DFT results

crystal, space group, theory, isotropic shear modulus μ (Hill approximation) [GPa], aggregate Young's modulus Y (VRH) [GPa], maximum zone-centre phonon frequency ω_max of the modelled cell [cm-1], enthalpy of mixing ΔH_mix from the I4/mmm end members Ir3Co4 and Fe3Co4 [meV/atom], polycrystalline Poisson's ratio ν (Hill average), aggregate compressional wave velocity V_P [km s⁻¹]
Fe3Ir3Co8, "Cmmm, orthorhombic", SevenNet-0 (machine-learned potential), 44.72, 125.1, 242.0, -98.00, 0.399, 4.613